First-principles data

Formula	System	Functional	Remark	Result
SiH2I2 adsorbed on bare Co(0001)	coverage 1.19 per nm², reacted: split into SiH (on Co), H (on Co) and 2 × I (on Co), 1 Si-H and 2 I-Si bonds opened	rev-vdW-DF2	the same calculation in r2SCAN+rVV10 missed its lab check; other products may be lower	reactive adsorption energy from the gas (negative if exothermic) -4.19 eV
amorphous phase of InGaZnO4 (270 K/ps quench)	Zn atom (bonded to 4 O; 2.86 Å from the defect) at an O vacancy (charge 0; the missing O was bonded to 2 In and 1 Ga; nearest metals Ga at 1.7 Å, In at 2.0 Å, In at 2.5 Å, Zn at 2.9 Å and In at 3.0 Å)	HSE06 on r2SCAN geometries	such values missed their lab check; a learned potential made the glass	⁶⁷Zn NMR quadrupolar coupling parameter C_Q 24.5 MHz